Computed values

| compound | space group | case | theory | remark | result |
|---|---|---|---|---|---|
| La₂RhSi₃ | No. 191 | - | r²SCAN | - | energy below which phonons contribute half of the electrical resistivity at 77 K 13 meV |
| BaMnO₂Se | No. 63 | at T = 300 K | r²SCAN | - | heat-carrier mean free path (median) 18 nm; κ-weighted median phonon speed 3.2 km/s; thermal-conductivity-weighted median phonon lifetime 5.4 ps |
| Na4Ga3Si3O12Cl | P-43n | - | r²SCAN | signs depend on the cell's orientation | frequency-doubling coefficient d14 0.76 pm/V |
| ordered InAs₀.₅P₀.₅ | No. 122 | electrons as charge carriers | r2SCAN + SOC | The undoped crystal's own electrons and holes change the coefficient by 10 μV/K or more up to 10¹⁸ per cm³ at 900 K, and the second set's often at heavier doping and lower temperature too. Those values hang on the gap, and on giving electrons and holes the same relaxation time. r2SCAN usually makes a gap too narrow. HSE06 gives these bands a gap of 0.88 eV | thermopower at 900 K for a doping level of 1e+18 cm⁻³ -246 uV/K; thermopower at 900 K for a doping level of 1e+19 cm⁻³ -120 uV/K |
| MgCo₂(PO₄)₂ | No. 14 | - | r2SCAN+U | - | square root of the a-axis mean-square displacement of Mg at 298 K 0.079 Å; rms displacement of Mg along the b axis at 298 K 0.079 Å; u_rms of Mg along c at 298 K 0.085 Å; square root of the a-axis mean-square displacement of Co at 298 K 0.082 Å; rms displacement of Co along the b axis at 298 K 0.075 Å; u_rms of Co along c at 298 K 0.083 Å |
| ZnGa₂O₄ | No. 74 | at T = 300 K | r²SCAN | - | cutoff frequency for 50% of the phonon heat transport 67 cm^-1; cutoff frequency for 90% of the phonon heat transport 166 cm^-1 |
| Ag₆Te₂Se | No. 12 | - | HSE06 + SOC | - | undoped electrical conductivity over relaxation time along the best-conducting direction at room temperature 0.30 ×10¹⁸ per Ω m s; undoped electrical conductivity over relaxation time along the best-conducting direction at 600 K 1.7 ×10¹⁸ per Ω m s; undoped electrical conductivity over relaxation time along the best-conducting direction at 900 K 3.6 ×10¹⁸ per Ω m s; undoped electrical conductivity normalised by relaxation time τ (second principal axis, 300 K) 0.22 ×10¹⁸ per Ω m s; undoped electrical conductivity normalised by relaxation time τ (second principal axis, 600 K) 1.4 ×10¹⁸ per Ω m s; undoped electrical conductivity normalised by relaxation time τ (second principal axis, 900 K) 3.0 ×10¹⁸ per Ω m s |
| Ca₂ZnSnO₅ | No. 36 | at T = 300 K | r²SCAN | - | a-axis lattice thermal conductivity 7.3 W m⁻¹ K⁻¹; lattice thermal conductivity κl in the b direction 2.5 W m⁻¹ K⁻¹; lattice thermal conductivity along the c axis 2.3 W m⁻¹ K⁻¹ |
| Ca₄BiSbS | No. 107 | electrons as charge carriers | r2SCAN + SOC | The undoped crystal's own electrons and holes change the coefficient by 10 μV/K or more up to 10¹⁸ per cm³ at 900 K, and the second set's often at heavier doping and lower temperature too. Those values hang on the gap, and on giving electrons and holes the same relaxation time. r2SCAN usually makes a gap too narrow. HSE06 gives these bands a gap of 1.03 eV | thermopower at room temperature for a doping level of 1e+18 cm⁻³ -390 uV/K; thermopower at room temperature for a doping level of 1e+19 cm⁻³ -208 uV/K; thermopower at room temperature for a doping level of 1e+20 cm⁻³ -111 uV/K; thermopower at room temperature for a doping level of 1e+21 cm⁻³ -39 uV/K |
| CuGaI4 | I-4 | - | r2SCAN+rVV10 and r2SCAN | - | ν of the strongest IR band 213 cm^-1; integrated molar absorption coefficient of the strongest IR band 208 km/mol; total IR intensity 432 km/mol; frequency of the highest polar LO mode 226 cm^-1 |
| NiPd₃S₄ | No. 84 | at T = 300 K | r²SCAN | - | phononic part of the thermal conductivity 22 W m⁻¹ K⁻¹; isotopically pure lattice thermal conductivity 23 W m⁻¹ K⁻¹; κph with boundary scattering for 100 nm grains 8.9 W m⁻¹ K⁻¹; lattice thermal diffusivity 10 mm²/s; volumetric heat capacity at constant volume 2.17 MJ/(m³ K); heat-capacity-weighted anharmonic phonon linewidth as a percentage of frequency 0.39 |
| Ba₃ZnB₅O₁₀(PO₄) | No. 31 | - | r²SCAN | - | ν of the strongest IR band 914 cm^-1; integrated molar absorption coefficient of the strongest IR band 2132 km/mol; total IR intensity 18192 km/mol; frequency of the highest polar LO mode 1462 cm^-1 |
| Ba₃RuO₆ | No. 14 | - | r²SCAN | has imaginary modes | most imaginary phonon frequency -33 cm^-1 |
| CdP₂ | No. 98 | - | r²SCAN | - | u_rms of Cd along c at 298 K 0.097 Å; √⟨u_⊥c²⟩ of Cd at 298 K 0.129 Å; u_rms of P along c at 298 K 0.087 Å; √⟨u_⊥c²⟩ of P at 298 K 0.093 Å |
| ordered In₀.₅Al₀.₅S | No. 15 | - | r2SCAN + SOC | The undoped crystal's own electrons and holes change the coefficient by 10 μV/K or more up to 10¹⁸ per cm³ at 600 K and up to 10¹⁹ at 900 K, and the second set's often at heavier doping and lower temperature too. Those values hang on the gap, and on giving electrons and holes the same relaxation time. r2SCAN usually makes a gap too narrow. HSE06 gives these bands a gap of 0.92 eV | undoped electrical conductivity over relaxation time along the best-conducting direction at 600 K 0.031 ×10¹⁸ per Ω m s; undoped electrical conductivity over relaxation time along the best-conducting direction at 900 K 0.49 ×10¹⁸ per Ω m s; undoped electrical conductivity normalised by relaxation time τ (second principal axis, 600 K) 0.0052 ×10¹⁸ per Ω m s; undoped electrical conductivity normalised by relaxation time τ (second principal axis, 900 K) 0.082 ×10¹⁸ per Ω m s; smallest eigenvalue of the σ/τ tensor at zero doping and 600 K 0.0051 ×10¹⁸ per Ω m s; smallest eigenvalue of the σ/τ tensor at zero doping and 900 K 0.080 ×10¹⁸ per Ω m s |
| ThCr2Si2-type BaCu₂S₂ | - | - | HSE06 | - | high-frequency dielectric constant ε∞ 6.99; refractive index 2.64; birefringence Δn 0.044; below-bandgap Fresnel reflectance 0.204; electronic polarizability 15.2 Å³ per formula unit |